Formula  Symmetry  System  Functional  Remark  Result
(101) Na$_2$Au surface  I4/mcm  8.7 Å film  r2SCAN+SOC  doubtful  average DOS within approximately ±0.2 eV of the Fermi level 0.300 states/eV per atom
CuScAsCl  R3m  sheet, 2 layers  PBE+D3(BJ)  -  average DOS within approximately ±0.2 eV of the Fermi level 0.672 states/eV per atom; spin polarization near E$_F$ 18.91 %; largest local magnetic moment (spin contribution) 0.262 Bohr magnetons
TaPbSe2  P-6m2  (11-20) surface, 5.1 Å film  DFT-PBE  -  average DOS within approximately ±0.2 eV of the Fermi level 0.550 states/eV per atom
Nb2MoCN2  P-6m2  -  DFT-PBE  -  average DOS within approximately ±0.2 eV of the Fermi level 0.322 states/eV per atom; G$_{VRH}$ 192.2 GPa; VRH-averaged elastic modulus E 477.9 GPa; elastic stiffness coefficient c$_{11}$ 544.5 GPa; elastic stiffness coefficient c$_{12}$ 203.9 GPa; elastic stiffness coefficient c$_{13}$ 147.3 GPa
(11-20) WC-type NbN surface  -  4.4 Å film  DFT (LDA)  -  average DOS within approximately ±0.2 eV of the Fermi level 0.852 states/eV per atom
vacancy-ordered double perovskite Rb$_2$WCl$_6$  Fm-3m  -  r2SCAN+rVV10  -  average DOS within approximately ±0.2 eV of the Fermi level 1.187 states/eV per atom
Au  Im-3m  (110) surface, 6.9 Å film  PW91+SOC  doubtful  average DOS within approximately ±0.2 eV of the Fermi level 0.317 states/eV per atom
HfZr  R-3m  (10-10) surface, 4.6 Å film  DFT-PBE  -  average DOS within approximately ±0.2 eV of the Fermi level 1.842 states/eV per atom
(110) rock-salt TiN surface  Fm-3m  7.4 Å film  DFT-PBEsol  -  average DOS within approximately ±0.2 eV of the Fermi level 0.494 states/eV per atom
(110) MoB$_4$ surface  Immm  5.1 Å film  DFT-PBE  -  average DOS within approximately ±0.2 eV of the Fermi level 0.402 states/eV per atom
(110) Li$_3$Ag$_2$ surface  P4/mmm  4.5 Å film  PBE+D4  doubtful  average DOS within approximately ±0.2 eV of the Fermi level 0.293 states/eV per atom
CoCuAl  -  (100) film, about 7 Å thick, with Sn for the outermost Al  DFT-PBE  doubtful  average DOS within approximately ±0.2 eV of the Fermi level 0.875 states/eV per atom; spin polarization near E$_F$ -17.44 %; largest local magnetic moment (spin contribution) 1.309 Bohr magnetons